Simulation summary

formula & symmetry & case & functional & remark & density of states within about 0.2 eV of the Fermi level [states/eV per atom] & spin polarisation near the Fermi level [%] \\
\hline
Hf2CoN2 & I4/mmm & (001) surface, 5.8 Å film & PBEsol & doubtful & 0.366 & 29.47 \\